DFT results

Calculations on CeMg3 (Fm-3m) with r²SCAN yield an electrons per atom (filled shells, Ce 5d) of 3.5, a band centre from the Fermi level (filled shells, Ce 5d) of -1.47 eV, an electrons per atom (filled shells, Ce 4f) of 1.2 and a band centre from the Fermi level (filled shells, Ce 4f) of -0.53 eV. Calculations on Au4Cu7Ge (P-1) with r²SCAN yield an electrons per atom (filled shells, Ge 4p) of 3.3 and a band centre from the Fermi level (filled shells, Ge 4p) of -4.15 eV. With r2SCAN+rVV10, we obtain for RbCs2P2 (C2/c) an electrons per atom (filled shells, Cs 5p) of 5.9, a band centre from the Fermi level (filled shells, Cs 5p) of -10.14 eV, an electrons per atom (filled shells, Rb 4p) of 6.0, a band centre from the Fermi level (filled shells, Rb 4p) of -13.19 eV, an electrons per atom (filled shells, P 3p) of 4.2 and a band centre from the Fermi level (filled shells, P 3p) of -2.27 eV. With r2SCAN+rVV10, we obtain for SnIn6I8 (R-3) an electrons per atom (filled shells, I 5p) of 5.2 and a band centre from the valence band top (filled shells, I 5p) of -2.25 eV. Calculations on Au5Pd2Mn (Pbam) with r²SCAN yield an electrons per atom (filled shells, Mn 3d) of 5.4, a band centre from the Fermi level (filled shells, Mn 3d) of -3.39 eV, an electrons per atom (filled shells, Pd 4d) of 9.5, a band centre from the Fermi level (filled shells, Pd 4d) of -2.37 eV, an electrons per atom (filled shells, Au 5d) of 9.7 and a band centre from the Fermi level (filled shells, Au 5d) of -4.31 eV. Calculations on Al7Ni16Sc6 (Fm-3m) with r²SCAN yield an electrons per atom (filled shells, Sc 3d) of 1.8, a band centre from the Fermi level (filled shells, Sc 3d) of -2.11 eV, an electrons per atom (filled shells, Ni 3d) of 8.9, a band centre from the Fermi level (filled shells, Ni 3d) of -2.06 eV, an electrons per atom (filled shells, Al 3p) of 2.6 and a band centre from the Fermi level (filled shells, Al 3p) of -3.38 eV. Calculations on Pt3Ti (Pmmn) with r²SCAN yield an electrons per atom (filled shells, Ti 3d) of 2.8, a band centre from the Fermi level (filled shells, Ti 3d) of -2.75 eV, an electrons per atom (filled shells, Pt 5d) of 8.9 and a band centre from the Fermi level (filled shells, Pt 5d) of -3.74 eV. With r2SCAN+U, we obtain for RhFeBa2O6 (Fm-3m) an electrons per atom (filled shells, O 2p) of 5.1 and a band centre from the Fermi level (filled shells, O 2p) of -2.81 eV.